Simulation summary

r²SCAN+U run on monoclinic VLuF6 (space group C2/m, #12) finished: ΔE_f = -3.76 eV/atom
r²SCAN run on tetragonal Ni2FeNb (space group P4/mmm, #123) finished: ΔE_f = -0.08 eV/atom
r²SCAN run on orthorhombic GaPtZrSc (space group Amm2, #38) finished: ΔE_f = -0.96 eV/atom
r²SCAN run on orthorhombic AlRu2Y6 (space group Immm, #71) finished: ΔE_f = -0.34 eV/atom
r²SCAN run on tetragonal AuCuO2 (space group I4_122, #98) finished: ΔE_f = -0.34 eV/atom
r²SCAN run on monoclinic IrPdLi4O6 (space group C2, #5) finished: ΔE_f = -1.49 eV/atom
r²SCAN run on monoclinic RuLuSr2O6 (space group P2_1/c, #14) finished: ΔE_f = -2.75 eV/atom
r²SCAN+rVV10 run on Nb2PdSe4S2 (space group C2/m) finished: ΔE_f = -0.87 eV/atom
r²SCAN run on tetragonal AlGaRh2 (space group P4/mmm, #123) finished: ΔE_f = -0.94 eV/atom
r²SCAN run on cubic Zn7Pd (space group Fm-3m, #225) finished: ΔE_f = -0.17 eV/atom
r²SCAN run on cubic BiPtAs (space group P2_13, #198) finished: ΔE_f = -0.38 eV/atom
r²SCAN+U+rVV10 run on triclinic MoTlH2Br8 (space group P-1, #2) finished: ΔE_f = -0.49 eV/atom
r²SCAN run on monoclinic Rh4Ni8Co (space group C2/m, #12) finished: ΔE_f = 0.00 eV/atom
r²SCAN run on monoclinic TiCu2S3 (space group C2/m, #12) finished: ΔE_f = -0.91 eV/atom
r²SCAN run on trigonal In2TaTi3 (space group P-3m1, #164) finished: ΔE_f = -0.19 eV/atom
r²SCAN run on tetragonal Rh6VZr (space group P4/mmm, #123) finished: ΔE_f = -0.58 eV/atom
r²SCAN run on tetragonal Ga2Pt2La (space group P4/nmm, #129) finished: ΔE_f = -1.07 eV/atom
r²SCAN run on cubic Ir2NiS4 (space group Fd-3m, #227) finished: ΔE_f = -0.48 eV/atom
r²SCAN+U run on monoclinic Ti2Pu2O7 (space group C2/m, #12) finished: ΔE_f = -3.41 eV/atom
r²SCAN+rVV10 run on monoclinic PuFeKS3 (space group P2_1/m, #11) finished: ΔE_f = -1.47 eV/atom
r²SCAN run on tetragonal Cu2BaSb2 (space group P4/nmm, #129) finished: ΔE_f = -0.55 eV/atom
r²SCAN run on LaCoNiAs2 (space group P4/nmm) finished: ΔE_f = -0.83 eV/atom
r²SCAN+rVV10 run on monoclinic Cs6H3IBr2 (space group C2/m, #12) finished: ΔE_f = -1.09 eV/atom
r²SCAN run on tetragonal Pb2Sc2Ca2O (space group I4/mmm, #139) finished: ΔE_f = -1.48 eV/atom
r²SCAN run on tetragonal InZrY2N (space group P4/mmm, #123) finished: ΔE_f = -1.07 eV/atom
r²SCAN run on cubic Hg4SrF12 (space group Im-3, #204) finished: ΔE_f = -1.86 eV/atom
r²SCAN run on orthorhombic PdZr3O (space group Cmcm, #63) finished: ΔE_f = -1.48 eV/atom
r²SCAN run on rhombohedral La12Ge6C (space group R-3, #148) finished: ΔE_f = -0.69 eV/atom
r²SCAN+rVV10 run on monoclinic PtPdBa4Cl2 (space group P2/m, #10) finished: ΔE_f = -1.50 eV/atom
r²SCAN run on orthorhombic AmZnLaBaO5 (space group Fmmm, #69) finished: ΔE_f = -2.91 eV/atom
r²SCAN run on orthorhombic NpScO3 (space group Pnma, #62) finished: ΔE_f = -3.67 eV/atom
r²SCAN+rVV10 run on CsSmGeSe4 (space group P212121) finished: ΔE_f = -1.37 eV/atom